## Sc$_3$Al$_2$N$_5$ (space group R$\bar{3}$m), gallium replacing aluminum, 1 out of 8
PBEsol results
substitution energy: 2.27 eV

## Al3B5N8 (space group Cm), S substituting for N (site 4 of 6), 1 in 16
LDA results
remark: doubtful: it includes the strain energy of another functional's geometry
substitution energy: 6.15 eV

## C14 ZrAl$_2$ (space group P6$_3$/mmc), cadmium replacing aluminum (site 1 of 2), 1 out of 24
r2SCAN results
substitution energy: 0.90 eV

## cubic BaSnO3 (space group Pm-3m), Zr substituting for Sn, 1 in 7
PBE results
remark: doubtful: it includes the strain energy of another functional's geometry
substitution energy: -6.66 eV